Simulation summary

When an oxygen substitutional on fluorine (4-fold site) in NaF3 (sodium fluoride) [R-3m, rhombohedral] (1 in 24) is calculated with DFT (r2SCAN), the energy of substitution is 2.24 eV.

We ran DFT (r2SCAN) on B substituting for O (next to 1 Mg and 3 Nb) in Mg3Nb6O11 [P-3m1] (1 in 22) and found that its energy of substitution is 7.25 eV.